At the SevenNet-0 (machine-learned potential) level, tetragonal Pd2TiZr (P4/mmm, No. 123) (-1% biaxial strain parallel to (001)) shows a mean atomic volume of 17.6 Å3/atom. At the optB88-vdW level, HfTa2Ge2 (P4/mbm) (+2% uniaxial strain along [110]) shows a density of states within about 0.2 eV of the Fermi energy of 0.290 states/eV per atom. According to SevenNet-l3i5+D3(BJ) (machine-learned potential), TiS2O6 (P-3m1) has a mean atomic volume of 13.9 Å3/atom. According to MACE-MPA-0 (machine-learned potential), Bi2CN2O2 (P-3m1) has a mean atomic volume of 15.9 Å3/atom. According to HSE06, tetragonal MnBeO2 (I-42d, No. 122) (remark: not the ground state) has a formation energy per atom of -2.31 eV/atom. At the PBEsol level, monoclinic Ti3Mg2O8 (C2/m, No. 12) shows a G_Hill of 48.76 GPa, a Hill-averaged Young's modulus of 132.1 GPa, a Hill-averaged Poisson ratio of 0.355, an isotropic aggregate VP of 7.561 km s⁻¹ and a vt (polycrystal) of 3.584 km s⁻¹. According to PBEsol, tetragonal Mn3P (I-4, No. 82) (+1.6% strain along the [001] axis, no transverse cell relaxation) (remark: doubtful) has a density of states within about 0.4 eV of the Fermi energy of 1.171 states/eV per atom, a spin polarization ratio near the Fermi energy of -3.53 %, a highest spin magnetic moment among all atomic sites of 0.828 μB, a strain-induced change in total energy of 3.612 meV per atom and a σ_uniaxial (tensile > 0) of 6.296 GPa. At the HSE06 level, rhombohedral Li4BaP2 (R-3m, No. 166) shows a mean atomic volume of 18.9 Å3/atom. At the LDA level, cubic SnOsNbLi (F-43m, No. 216) (remark: doubtful: the gap is so narrow that the bands may be inverted) shows a mh* (harmonic average over directions) of 0.485 m_0. At the PBEsol level, Ga4N2PAs (P3m1) (P3m1 order with 30% unlike pairs) shows a density of states within about 0.4 eV of the Fermi energy of 0.089 states/eV per atom and an E_rel (reference: P3m1 ordering, 40% unlike pairs) of -8.712 meV per atom. At the r²SCAN level, trigonal Mg5HgSe4Te2 (P3m1, No. 156) shows a mean atomic volume of 29.1 Å3/atom. According to TPSS, Ni2AuZn (I4/mmm) (-0.75% biaxial strain in the (001) plane) has an average vF of 3.049 10⁵ m/s. According to LDA, Si2C3 (R3m) (at 4 GPa) (remark: doubtful: the cell's symmetry or starting geometry may have kept it from a lower structure) has a density of states within about 0.2 eV of the Fermi energy of 0.137 states/eV per atom. At the HSE06 level, tetragonal Cu5Ir (P4/mmm, No. 123) shows a density of states within about 0.2 eV of the Fermi energy of 0.416 states/eV per atom. According to PBEsol, orthorhombic Sc2Se2Te (Immm, No. 71) (-0.5% biaxial strain parallel to (001)) has an electron effective mass of 0.41 m_0. According to LDA, FeMnO3 (P21/m) (at 12 GPa) has a magnetization M of 1.39 μB/atom. According to r²SCAN+D3(BJ)-ATM, tetragonal Pd2Pt2Ba2As3 (I-4m2, No. 119) has a formation energy per atom of -0.91 eV/atom. At the LDA level, YPt2Sn (P63/mmc) (-1.5% uniaxial strain along [1-100]) shows a computed Eg of 0.00 eV. According to r²SCAN, orthorhombic W2NbTa (Pmmm, No. 47) (+1.5% biaxial strain parallel to (001)) has a distance from W to its farthest first-shell neighbor of 2.831 angstrom and a strain perpendicular to the (001) plane of -1.862 %. According to r²SCAN, rhombohedral ZnNaSeH (R-3m, No. 166) has an electron effective mass of 0.21 m_0. According to HSE12s, triclinic Hg2Zn2Cd2S3Se3 (P1, No. 1) has a computed Eg of 1.44 eV. At the r²SCAN+SOC level, tetragonal Ga2In (I4/mmm, No. 139) (+1% biaxial strain parallel to (001)) (remark: doubtful: the k-mesh, or the interpolation on it, may be too coarse) shows a mean atomic volume of 21.2 Å3/atom. According to rVV10, triclinic C7H6N4Te (P-1, No. 2) has a mean atomic volume of 11.2 Å3/atom. According to HSE06+D3, SiCl4 (I-43m) has an energy at which optical absorption first reaches 10 per micrometre of 7.979 eV, a R(589 nm) of 4.268 %, an index of refraction at 589 nm of 1.521, a k (589 nm) of 0.000, an index of refraction at 193 nm of 1.704 and a k (193 nm) of 0.000. At the r²SCAN level, tetragonal Sn2Ag6Ca (P4/mmm, No. 123) shows a computed Eg of 0.00 eV. At the PBEsol level, orthorhombic Cd3AuSr2 (Imm2, No. 44) shows a formation energy per atom of -0.41 eV/atom. At the LDA level, ErOCl (P4/nmm) shows a magnetization M of 1.00 μB/atom. At the optPBE-vdW level, tetragonal SnRb2H5F (I4mm, No. 107) shows an energy at which optical absorption first reaches 10 per micrometre of 4.606 eV, a R(589 nm) of 8.132 %, an index of refraction at 589 nm of 1.798, a k (589 nm) of 0.000, an index of refraction at 193 nm of 2.022 and a k (193 nm) of 1.228. At the mBJ level, tetragonal Sc4SiGeO10 (I-4m2, No. 119) (+3% [110]/[001] shear strain) shows a computed Eg of 4.23 eV. At the GW (G0W0 from PBEsol) level, monoclinic Al5InP2As4 (Cm, No. 8) (at the lattice parameters of InAl5P2Sb4) shows a computed Eg of 1.19 eV. At the rVV10 level, monoclinic SnHf2Te6 (C2/m, No. 12) shows a mean atomic volume of 33.0 Å3/atom. At the rev-vdW-DF2 level, rhombohedral AlBi2TiO6 (R3, No. 146) (remark: doubtful: it includes the strain energy of another functional's geometry) shows a formation energy per atom of -2.26 eV/atom.